Computed values

Q: What does RPBE//rev-vdW-DF2 give for Ti(CH3CH(CH3)O) adsorbed on Si-terminated C49-TiSi2(021) (axes a < c < b) (remark: the same calculation in rev-vdW-DF2 missed its lab check)?
A: The formation energy (against Ti(s), CH4(g), H2O(g) and H2(g)) is 0.46 eV.

Task: estimate the HSE06 on r2SCAN+rVV10 geometries result for the 180° DW on (10-10) in wurtzite-type BN (zigzag-type domain wall, IDB* configuration, strained biaxially by +4% transverse to the polar axis) (remark: not checked against measurements; small changes of the gap are unreliable).
Answer: calculated band gap (of a single domain, on the supercell's k-mesh) 6.88 eV, calculated band gap (with the walls, on the supercell's k-mesh) 6.77 eV, valence band edge relative to a single domain's 0.02 eV and conduction band edge relative to a single domain's -0.10 eV

Q: What does r2SCAN ΔSCF give for an O atom (of a hydroxyl; neighbours In at 2.24 Å (which has 6 O), In at 2.28 Å (5 O), In at 2.29 Å (6 O); H at 0.976 Å; 0.98 Å from the defect) at interstitial H (charge -1; as a hydroxyl; nearest metals In at 2.6 Å, In at 2.7 Å, Ga at 2.8 Å, In at 2.8 Å and In at 3.0 Å) in In-Ga-O in the amorphous phase (In:Ga at. ratio 1:1) (remark: a learned potential made the glass; the structure isn't a minimum in HSE06; metals trap two of the electrons, and in HSE06 such forms are almost never as stable as charge +1; includes a lasting rearrangement of the glass; without the cell's charged background, about 0.2 eV higher per unit of positive charge)?
A: The core-level O 1s binding-energy shift (relative to its element's mean in the defect-free film) is 1.54 eV.

Q: What does DFT-PBEsol give for an Al atom occupying a C lattice site in 3C-carborundum (space group F-43m, No. 216) (defect charge +1, spin magnetic moment 2 μB) (remark: rough, as its electronic state depends on the k-points; sensitive to a small gap between the defect's levels)?
A: The on-site force constant of Al (softest direction) is 13.6 eV/Å², the on-site force constant of Al (intermediate direction) is 13.6 eV/Å² and the on-site force constant of Al (stiffest direction) is 20.8 eV/Å².

Task: estimate the PBE0-D3(BJ)//ωB97X-D3(BJ) result for the electron-impact fragmentation of Sb(SH)2 gas into the positive ion Sb(SH)⁺ and the negative ion SH⁻ (remark: not checked against measurements).
Answer: thermochemical threshold energy at 0 K 8.20 eV

Task: estimate the DFT (LDA) result for layered hexagonal (held flat) AlN with compensating vacancies on 4.17% of the cation sites and compensating vacancies on 4.17% of the N sites (Al46N46 supercell, zero stress).
Answer: lattice constant a 3.284 Å and lattice constant c 4.108 Å

Q: What does DFT-HSE06 give for interstitial Pt in α-quartz SiO2 (space group P3221) (net spin 0 μB at charge +2 and 1 μB at charge +1) (remark: such values missed their lab check)?
A: The emission width at 0 K (electron capture at charge +2) is 0.64 eV.

Q: What does r2SCAN+rVV10 with spin–orbit coupling give for Al_i (intralayer) in free-standing monolayer 2H-WSe2 (remark: the same atoms are lower as another defect; such values missed their lab check)?
A: The transition level above valence band (0/-1) is 0.87 eV, the transition level below conduction band (0/-1) is 0.54 eV and the transition level relative to the vacuum level (0/-1) is -4.22 eV.

Task: estimate the LAK + a Boltzmann-Landauer line model result for a polycrystalline fcc Al conductor line with an insulating liner 0.5 nm thick (2:1 depth:width trench, 295 K, diffuse surface scattering, grain length = wire width) (remark: not checked against measurements; some of the line model's inputs missed their lab checks).
Answer: resistance per length (8 nm wide trench) 1230 Ω/μm, resistance per length (10 nm wide trench) 621 Ω/μm, resistance per length (15 nm wide trench) 189 Ω/μm, resistance per length (20 nm wide trench) 84.2 Ω/μm and resistance per length (50 nm wide trench) 7.68 Ω/μm

Q: What does harmonic transition-state theory on rev-vdW-DF2 give for the reaction CH3O* → CH3* + O* on Si-terminated hexagonal MoSi2(10-11) (remark: this method missed its lab check on barriers)?
A: The log10 of the forward rate constant in s⁻¹ (200 °C) is -4.1, the log10 of the forward rate constant in s⁻¹ (300 °C) is -1.0, the log10 of the forward rate constant in s⁻¹ (400 °C) is 1.2 and the log10 of the backward rate constant in s⁻¹ (300 °C, per site at unit coverages) is -8.9.

Q: What does transition-state theory on rev-vdW-DF2//r2SCAN+rVV10 (no better than guessing on published processes) give for the initial uptake of SnCl4 with no inhibitor on clean p(2×2)-reconstructed Si(100) surface with asymmetric dimers compared with amorphous HfO2 bearing 6.7 OH groups per nm² (precursor gas at 10 Pa) (remark: this method missed its lab check on sticking probabilities; first steps on ideal surfaces, not a film's selectivity; one patch of a glass that a learned potential made; this approach missed its lab check on selectivity; uptake on HfO2 may be too high; uptake on bare Si may be too high)?
A: The log10 of the uptake rate on bare Si over that on HfO2 (250 °C) is 0.9.

Q: What does PBEsol (partly with r2SCAN force constants) + T-matrix and Boltzmann transport give for a F atom occupying an O lattice site in monoclinic hafnium dioxide (3-fold O site, q = -1, 1e20 cm⁻³ defects, no phonon-carrier scattering) (remark: the same calculation in r2SCAN missed its lab check on dopants that give free carriers; the defect's scattering is probably a little low; the change in the bonds probably reaches beyond the atoms calculated; the host's anharmonic force constants fit less well than usual; sensitive to a small gap between the defect's levels)?
A: The mean phonon-defect scattering rate from the force-constant change alone (1.5 THz) is 4.3 ns⁻¹, the mean phonon-defect scattering rate from the force-constant change alone (2 THz) is 15 ns⁻¹, the mean phonon-defect scattering rate from the force-constant change alone (3 THz) is 60 ns⁻¹, the mean phonon-defect scattering rate from the force-constant change alone (4 THz) is 71 ns⁻¹, the mean phonon-defect scattering rate from the force-constant change alone (6 THz) is 60 ns⁻¹ and the mean phonon-defect scattering rate from the force-constant change alone (8 THz) is 87 ns⁻¹.

Q: What does RPBE give for the L12 Al3Sc(111) / 3 atomic planes of Ta-terminated rock-salt TaN(111) / L12 Al3Sc(111) junction (lowest layer named first, shared in-plane supercell holding 4:13:4 surface cells, peak strain 2.1%, angle between close-packed rows across the lower interface 14°, across the upper 14°, metal on both sides oriented alike) (remark: the same calculation in r2SCAN missed its lab check; an idealized interface)?
A: The work of adhesion (between the TaN and the upper Al3Sc) is 3.02 J/m².

Q: What does DFT (LDA) give for Pca2₁ ZrO2 with 6.25% La on cation sites, compensated by vacancies on 1.56% of O sites ((001)-oriented film at +2% biaxial strain, single Zr30La2O63 special quasirandom structure) (remark: not checked against measurements)?
A: The lattice constant a is 5.344 Å, the lattice constant b is 5.142 Å and the lattice constant c is 5.008 Å.

Q: What does r2SCAN+rVV10//rev-vdW-DF2 give for the reaction N2H4* → NH2NH* + H* on Ir(111) precovered with 7.8 NH per nm² (1.03 nm² cell) (remark: the same calculation in rev-vdW-DF2 missed its lab check on clean surfaces' barriers)?
A: The energy of the transition state less that on the clean surface, both relative to the gas is 1.16 eV.

Task: estimate the DFT-r2SCAN result for an interstitial Ag atom in dititanium nitride (space group P42/mnm, No. 136) (remark: not checked against measurements).
Answer: solution energy (against bulk Ag) 5.53 eV

Task: estimate the optB88-vdW//rev-vdW-DF2 result for the reaction Ru(acac)2(CO)2* → Ru(CH3C(O)CHC(CH2)O)(acac)(CO)2* + H* on Ru(0001) (acac: acetylacetonate) (remark: the same calculation in rev-vdW-DF2 missed its lab check).
Answer: activation barrier from the adsorbed reactant 0.07 eV and energy of the transition state relative to the gas-phase reactant -2.69 eV

Task: estimate the HSE06 on r2SCAN geometries result for Si3Ge (P-4m2) with Sb on 6.25% of the Ge sites (7.5×10²⁰ cm⁻³) (ordered alloy, periodic array of neutral dopants, at the undoped r2SCAN lattice, no spin-orbit coupling) (remark: this method missed its lab check).
Answer: calculated change in the band gap on doping (between the host-like band edges) -0.107 eV

Q: What does DD-r2SCAN + one-dimensional multiphonon theory with HSE06 coupling give for an O interstitial in indium gallium zinc oxide (space group P2/m, No. 10) (cation-ordered cell, M = 1 μB at charge -1, M = 0 μB at charge -2) (remark: one charge is never the lowest (negative U); such values missed their lab check badly, and real capture can be far faster)?
A: The direct multiphonon capture cross-section at 300 K (electron capture at charge -1) is 2.5e-17 cm².

Q: What does r2SCAN-D4/SMD//B3LYP-D4 give for rupture of the Si–O bond of SiF3-OSiH3 (a molecular model of SiO2) on water attack assisted by 1,2-diaminoethane in aqueous medium (3 additional explicit water molecules, 1 M etchant, associative pathway, not the lowest path found) (remark: this method missed its lab check; rough, as a constrained structure stands in for a saddle)?
A: The Gibbs energy barrier at 25 °C (largest rise from the reactants or any minimum reached first) is 43.6 kJ/mol.

Task: estimate the ωB97M-V without VV10//ωB97X-D3(BJ) result for gaseous SeH(tBu) (name: (tert-butyl)hydridoselenium) (remark: not checked against measurements).
Answer: mean static electronic polarizability 12.1 Å³

Q: What does HSE06 ΔSCF on r2SCAN+rVV10 geometries give for a surface Al atom (bonded to 3 O and F, and to Cl of the adsorbate; 3.0 Å below the adsorbate-free surface's top heavy atom) beside reacted HfCl4 (split into Cl3Hf (on F and O) and Cl (on Al)) on amorphous Al2O3 bearing 7.2 fluorine atoms per square nanometer (coverage 0.90 × 10¹⁴ cm⁻²) (remark: its lab check passed, but had no case like this; one small patch, and a learned potential made the glass; the surface is metastable, as it has a lower form; other products may be lower)?
A: The core-level Al 2p3/2 binding-energy shift (relative to the substrate's own line) is -0.16 eV.

Task: estimate the PBEsol on r2SCAN geometries result for a W atom occupying a Ru lattice site in RuTi (space group Pm-3m, No. 221) (remark: not checked against measurements).
Answer: solution energy (against bulk W and bulk Ru) 1.29 eV

Task: estimate the r2SCAN+rVV10 result for atomic H adsorbed on TiN(111), with a full layer of F in the places of the next N (coverage of 1.08 × 10¹⁴ cm⁻²) (remark: an idealized termination; a bond of the surface opens).
Answer: deformation energy of the surface 1.09 eV, interaction energy of the deformed adsorbate and surface -2.55 eV, nonlocal dispersion term of the adsorption energy -0.05 eV, zero-point energy change on adsorption 0.23 eV and highest harmonic wavenumber of the adsorbate 1603 cm-1

Task: estimate the r2SCAN+rVV10 result for Pca2₁ ZrO2 with 3.12% Ba on cation sites, compensated by vacancies on 1.56% of O sites (zero stress, one Zr31BaO63 SQS supercell, best unconstrained minimum-energy path found for switching 32 f.u.).
Answer: volume per cation site (at the transition state) 34.45 Å³ and calculated band gap (at the transition state) 4.30 eV

Task: estimate the DD-r2SCAN result for interstitial O next to interstitial O in β-Si3N4 (space group P63/m) (in its lowest form at each charge) (remark: not checked against measurements).
Answer: transition level above valence band (0/-1) 2.34 eV, pressure coefficient of the transition level's height above the valence band (0/-1) -6 meV/GPa and pressure coefficient of the transition level's depth below the conduction band (0/-1) 20 meV/GPa

Task: estimate the transition-state theory on r2SCAN+rVV10 result for bis(dimethylamino)dimethylsilane adsorbed on clean Mo(110) surface (surface cell area 1.12 nm², p = 10 Pa) (remark: crowded by its periodic images).
Answer: log10 of the equilibrium fractional coverage by the intact molecule, ignoring reactions (250 °C) -0.1

Task: estimate the optB88-vdW//rev-vdW-DF2 result for NH2 adsorbed on Rh(111) precovered with 1.9 (Cp) per nm² (1.57 nm² cell) (remark: the same calculation in rev-vdW-DF2 missed its lab check on clean surfaces).
Answer: formation energy (against NH3(g) and H2(g)) -0.33 eV

Task: estimate the optB88-vdW//rev-vdW-DF2 result for the formation of HF* and Al* from AlF* and H* on W(110) (remark: this method puts whole depositions too far uphill).
Answer: reaction energy (each species adsorbed separately) 2.45 eV

Task: estimate the ωB97X-D3(BJ) result for the reactant complex of the gas-phase reaction HfCpCl3 + Si(OH)2(OSiH3)2 → Hf(OSi(OH)(OSiH3)2)Cl3 + CpH (singlet; second reactant: a molecular model of a geminal silanol; surface modeled: silica).
Answer: Hf-C distance (bond that the reaction breaks) 2.46 Å, Hf-C Mayer bond order (bond that the reaction breaks) 1.93, H-O distance (bond that the reaction breaks) 0.97 Å, H-O Mayer bond order (bond that the reaction breaks) 0.87, Hf-O distance (bond that the reaction forms) 2.29 Å and Hf-O Mayer bond order (bond that the reaction forms) 0.38

Task: estimate the B2GP-PLYP-D3(BJ)//ωB97X-D3(BJ) result for dissociative electron attachment to gas-phase YCl2Br yielding YCl2⁻ + Br (remark: not checked against measurements).
Answer: thermochemical threshold energy at 0 K 3.09 eV

Q: What does HSE06 ΔSCF on r2SCAN geometries give for an O atom (neighbours Ga at 1.81 Å (which has 4 O), In at 2.08 Å (6 O), In at 2.24 Å (5 O); 3.18 Å from the defect) at interstitial H (charge -1; as H on metal; nearest metals In at 1.7 Å, In at 3.1 Å, In at 3.3 Å, Ga at 3.6 Å and Zn at 3.7 Å) in a-InGaZnO (In:Ga:Zn = 3:1:2) (remark: not checked against measurements; a learned potential made the glass; usually not the lowest form at this charge; without the cell's charged background, about 0.2 eV higher per unit of positive charge)?
A: The core-level O 1s binding-energy shift (relative to its element's mean in the defect-free film) is -0.26 eV.